Computed values

gaseous Mo(OSi(OSiH3)3)(OH)Br2 by ωB97M-V//ωB97X-D3(BJ) -> ground-state multiplicity 3
OH-terminated α-cristobalite SiO₂(101) bearing 4.9 single Si–OH groups per square nanometer, N atom (in AlClH2N; bonded to 2 H and Al; accepting an H bond from O) of the adsorbed product of the step O-AlCl2* + NH3 → O-AlCl(NH2)* + HCl (earlier: AlCl3 monomer binds at O-H and loses Cl as HCl), adsorbed at a surface density of 0.61 × 10¹⁴ per cm² by HSE06 ΔSCF on r2SCAN+rVV10 geometries (remark: its lab check passed, but had no case like this; the product may have lower forms) -> N 1s BE (vs. E_vac of the adsorbate-free surface, one-point calibration to experiment) 404.26 eV
monoclinic hafnium oxide, molybdenum in an interstitial position, total magnetic moment 0 μB for q = +6 and 1 μB for q = +5 by DD-r2SCAN (remark: an unsure charge correction; such values missed their lab check) -> spectral width of the emission at T = 0 K (e⁻ capture, initial q = +6) 0.51 eV
4H-silicon carbide in P6₃mc, native silicon interstitial, total magnetic moment 1 μB for q = +3 and 0 μB for q = +2 by HSE06 (remark: one charge is never the lowest (negative U); such energies were too low in their lab check) -> classical (Franck-Condon) emission energy for radiative electron capture at charge +3 1.93 eV, vertical optical ionization energy, electron to the conduction band, initial charge state +2 2.64 eV, vertical photoluminescence energy for hole capture at charge +2 0.50 eV, E_opt (vertical), hole photoionization to the valence band from charge +3 1.21 eV
reactant complex of the gas-phase ligand exchange Rh(acac)(cod) + BH3 → RhH(cod) + BH2OC(CH3)(CHC(CH3)(O)), singlet; acac: acetylacetonate, cod: 1,5-cyclooctadiene by ωB97X-D3(BJ) -> B-O internuclear distance for the bond formed in going from reactants to products 3.09 angstrom, Mayer bond order (MBO) of the B–O bond created during the reaction 0.00
amorphous InGaZnO4 (cooled at 270 K/ps), In atom (with a share of the trapped electrons; neighbours O at 2.09, 2.27, 2.28 and 2.39 Å; nearest metal Zn at 2.77 Å; 1.59 Å from the defect) at an O vacancy (charge 0; the missing O was bonded to 1 In, 1 Ga and 2 Zn; nearest metals In at 1.6 Å, Zn at 1.8 Å, Ga at 2.3 Å, Zn at 2.8 Å and Ga at 3.4 Å) by HSE06 ΔSCF on r2SCAN geometries (remark: not checked against measurements; a learned potential made the glass) -> core-electron binding energy shift ΔCEBE of In 3d from the In mean in the defect-free film -0.38 eV
bare Co(0001), (cyclopentadienyl)tris(dimethylamido)hafnium adsorbed, 0.84 nm² cell by r2SCAN+rVV10 (remark: crowded by its periodic images) -> change in the cell's dipole moment on adsorption (positive if its positive end points outward) 0.92 e Å, ΔΦ_ads -1.96 eV, zero-point energy correction to the adsorption energy 0.05 eV, harmonic adsorption entropy at 250 °C and 1 bar -282 J/(mol K)
TiO₂(001) (anatase, hydroxylated, terminal OH at 4.7 nm⁻²), surface O atom (bonded to H and Ti, and to In of the adsorbate; donating an H bond to O; level with the adsorbate-free surface's top heavy atom) beside the adsorbed product of the step O-H* + InMe3 → O-InMe2* + CH4, adsorbed at a surface density of 0.78 × 10¹⁴ per cm² by r2SCAN on r2SCAN+rVV10 geometries (remark: the real surface's full reconstruction is left out; the product may have lower forms) -> ground-state Bader charge of O -1.27 e, atoms-in-molecules (AIM) charge on O with the core vacancy present and its charge counted -0.85 e
zirconia in Pca2₁, carbon substituting for oxygen, Wyckoff 4a site, coordinated by 3 Zr and 1 O, mean neighbour distance 2.23 Å by HSE06 (remark: the host's gap may be too narrow) -> (4+/3+) thermodynamic transition level above the valence band edge 2.46 eV, (4+/3+) thermodynamic transition level below the conduction band edge 3.07 eV, (3+/2+) thermodynamic transition level above the valence band edge 2.91 eV, (3+/2+) thermodynamic transition level below the conduction band edge 2.62 eV, (2+/0) thermodynamic transition level above the valence band edge 3.06 eV, (2+/0) thermodynamic transition level below the conduction band edge 2.47 eV
gas-phase electron-impact dissociative ionization e + ReO₂Cl → ReOCl⁺ + O + 2e by PBE0-D3(BJ)//ωB97X-D3(BJ) (remark: not checked against measurements) -> minimum energy thermochemically required for the reaction at 0 K 15.51 eV
gas-phase reaction AlH2(NHMe) → AlH2 + NHMe by ωB97M(2)//PBE0-D3(BJ) (remark: not checked against measurements) -> bond dissociation energy at 298 K (as an enthalpy) 431.0 kJ/mol
gaseous MoO2Cl(OEt), name: chloro(ethoxo)dioxomolybdenum by binary-encounter-Bethe (BEB) theory on Hartree-Fock orbitals with an ωB97M-V threshold (remark: not checked against measurements; Hartree-Fock's electronic state may differ from DFT's) -> electron-impact total ionization cross section (TICS) at 12 eV 0.0576 Å², electron-impact total ionization cross section (TICS) at 15 eV 0.713 Å², electron-impact total ionization cross section (TICS) at 20 eV 3.52 Å², electron-impact total ionization cross section (TICS) at 30 eV 8.40 Å², electron-impact total ionization cross section (TICS) at 50 eV 13.1 Å², electron-impact total ionization cross section (TICS) at 70 eV 14.6 Å²
Os in P63/mmc, free-standing 0.22 nm thick (0001) film, 1 atomic layer by r²SCAN (remark: not checked against measurements; the relaxation wasn't fully converged; magnetic here, unlike the bulk, perhaps spuriously) -> energy per atom relative to the bulk crystal at 0 K 2.954 eV atom⁻¹, (E − E_bulk)/A at 0 K (A the nominal surface area) 3.64 J m⁻²
Sn substituting for In, with H added, near the a-HfO₂/a-In₂O₃ interface, 3.0 Å into the a-In₂O₃ from interface 1 by HISS (remark: one site in one model; a metastable level in HSE06; the glass itself may hold the carrier; includes a wider rearrangement of the stack; the same calculation in HSE06 missed its lab check) -> ε(+4/+3) − E_VBM, a-In₂O₃ 2.49 eV
clean (110) facet of W, reaction [C5H7O2]* + HfCpCl3 → Cl* + [C5H7O2]Hf(C5H5)Cl2* (HfCpCl3 = trichloro(cyclopentadienyl)hafnium) at a full inhibitor layer of acetylacetone (enol) (bound by Hacac → C5H7O2* + ½ H2; 2.7 per nm²), 1.48 nm² surface unit cell by r2SCAN+rVV10 (remark: not checked against measurements) -> ΔEr for forming the adsorbed products from the non-interacting reactants 0.03 eV
gas-phase reaction Mo(MeCp)(CO)2(NO) + C6H5OH → Mo(OC6H5)(CO)2(NO) + MeCpH, second reactant: a molecular model of a phenolic hydroxyl; surface modeled: an oxidised carbon mask, or a resist; MeCpH: 1-methylcyclopentadiene by transition-state theory with Eckart tunneling on PW6B95-D3(BJ)//ωB97X-D3(BJ) (remark: not checked against measurements) -> log10 k at 100 °C (high-pressure limit, k in cm³ molecule⁻¹ s⁻¹) -32.6, log10 k at 200 °C (high-pressure limit, k in cm³ molecule⁻¹ s⁻¹) -29.0, log10 k at 300 °C (high-pressure limit, k in cm³ molecule⁻¹ s⁻¹) -26.7, log10 k at 400 °C (high-pressure limit, k in cm³ molecule⁻¹ s⁻¹) -25.1